Formula	Space group	Theory	Volume [Å³ per atom]
Sn2GeSiO8	C2/m, no. 12	PBEsol	10.4